When BiLaO<sub>4</sub> (space group No. 14) is calculated with DFT-r2SCAN, the electric field gradient V<sub>zz</sub> at La is 11.8 ×10²¹ V/m², the electric field gradient asymmetry η at the lanthanum nucleus is 0.32, the La quadrupolar coupling constant C<sub>Q</sub> (absolute value) is 59.0 MHz, the highest ν<sub>NQR</sub>(La) is 12.5 MHz, the electric field gradient V<sub>zz</sub> at Bi is 11.5 ×10²¹ V/m² and the electric field gradient asymmetry η at the bismuth nucleus is 0.38.
We ran DFT-r2SCAN on ZnCuNi<sub>2</sub>Sc<sub>4</sub> (space group No. 166) and found that its Drude plasma energy ħΩ_p is 4.50 eV, its Fermi-surface rms average of v<sub>F</sub> is 4.50 ×10⁵ m/s, its product of resistivity and mean free path is 11.5 ×10⁻¹⁶ Ω m², its ω<sub>p</sub>,min is 4.46 eV, its Drude plasma energy (maximum over directions) is 4.53 eV and its product of resistivity and electron mean free path along the most favourable axis is 11.4 ×10⁻¹⁶ Ω m².
We ran r²SCAN+rVV10 on AgTeSe (space group No. 160) and found that its Drude plasma energy ħΩ_p is 4.58 eV, its Fermi-surface rms average of v<sub>F</sub> is 6.92 ×10⁵ m/s, its product of resistivity and mean free path is 16.8 ×10⁻¹⁶ Ω m², its ω<sub>p</sub>,min is 4.57 eV, its Drude plasma energy (maximum over directions) is 4.61 eV and its product of resistivity and electron mean free path along the most favourable axis is 15.7 ×10⁻¹⁶ Ω m².
When Sc<sub>2</sub>Ba<sub>2</sub>Si<sub>2</sub>O (space group No. 139) is calculated with r²SCAN+rVV10, the volume-normalised absorption cross-section of a small spherical particle in water over 400–700 nm is 15 μm²/μm³ and the volume-normalised absorption cross-section of a small spherical particle in water over 700–1350 nm is 5.2 μm²/μm³.
We ran r²SCAN+rVV10 on Y<sub>4</sub>GeBiTe<sub>2</sub> (space group No. 10) and found that its cell volume per atom is 28.8 Å3/atom.
When RhLa<sub>4</sub> (space group No. 141) is calculated with DFT-r2SCAN, the g(E<sub>F</sub>) is 0.91 per eV per atom.
When AlNaH<sub>2</sub> (space group No. 6) is calculated with DFT-r2SCAN, the electron band mass is 0.55 m_0.
When Hg3CrO2F6 (space group R-3m) is calculated with r²SCAN+U+rVV10, the energy above the convex hull is 11 meV per atom, the D<sub>calc</sub> is 8.00 g/cm3 and the formation energy per atom including spin-orbit coupling is -1.748 eV/atom.